Computed values

Crystal & Symmetry & Method & Result \\
\hline
KTcBrCl$_6$ & C2 & r²SCAN+rVV10 & number of electrons in occupied 3p states per Cl atom 5.4; DOS-weighted average of E − E$_{VBM}$ over occupied Cl 3p states -2.37 eV \\
AgTeO$_4$ & Cccm & r²SCAN & elastic tensor component C$_{44}$ 26.6 GPa; elastic tensor component C$_{55}$ 11.4 GPa; elastic tensor component C$_{66}$ 15.8 GPa \\
CoCm$_2$(SO$_4$)$_2$(TeO$_3$)$_2$ & P$\bar{1}$ & r²SCAN+U & number of electrons in occupied 3d states per Co atom 7.2; DOS-weighted average of E − E$_{VBM}$ over occupied Co 3d states -2.29 eV; occupation number n_6d per Cm atom 1.1; mean energy of filled Cm 6d states referenced to the top of the valence band -4.12 eV; occupation number n_5f per Cm atom 7.1; mean energy of filled Cm 5f states referenced to the top of the valence band -1.05 eV \\
BaAc$_2$NpN$_5$ & Immm & r²SCAN & average atomic basin volume of barium from Bader analysis 26.5 Å^3; average atomic basin volume of actinium from Bader analysis 23.4 Å^3; average atomic basin volume of neptunium from Bader analysis 13.8 Å^3; average atomic basin volume of nitrogen from Bader analysis 16.0 Å^3 \\
Y$_2$Ni$_2$Ir$_5$ & R$\bar{3}$m & r²SCAN & Im ε$_{inter}$ at ħω = 0.5 eV 97; Im ε$_{inter}$ at ħω = 0.75 eV 69; Im ε$_{inter}$ at ħω = 1 eV 64; Im ε$_{inter}$ at ħω = 1.25 eV 49; Im ε$_{inter}$ at ħω = 1.5 eV 43; Im ε$_{inter}$ at ħω = 2 eV 29 \\
Rb2Na2CeO4 & C2/m & r²SCAN & cell volume per atom 18.8 Å³/atom \\
YPdGa & Pnma & r²SCAN & electronic density of states at the Fermi level N(E$_F$) 0.56 per eV per atom \\
Ti$_2$Rh$_3$Pt$_3$ & Pmmm & r²SCAN & ΔH$_f$ -0.86 eV/atom \\
Fe$_2$Rh$_5$Ir$_5$ & P$\bar{1}$ & r²SCAN & average atomic basin volume of iron from Bader analysis 9.6 Å^3; average atomic basin volume of rhodium from Bader analysis 13.7 Å^3; average atomic basin volume of iridium from Bader analysis 15.5 Å^3 \\
Ti$_8$FeAg$_3$ & P4/mmm & r²SCAN & average Ti Bader charge 0.64 e; average Fe Bader charge -1.53 e; average Ag Bader charge -1.00 e \\
Sr$_2$HgO$_2$At$_2$ & C2/m & r²SCAN+rVV10 & energy above the ground-state hull 0.0 meV per atom; ρ 7.26 g/cm^3; energy of formation including the spin-orbit interaction -1.835 eV/atom \\
CrPd$_{12}$Pt$_3$ & P4/mmm & r²SCAN & net magnetic moment μ 0.05 μB/atom \\